DFT results

Task: estimate the r2SCAN result for amorphous TiO<sub>2</sub> with one added In atom (charge +3, mean over cells' lowest sites) (remark: this method missed its lab check; a learned potential made the glass).
Answer: distance from In to its nearest atom 2.04 Å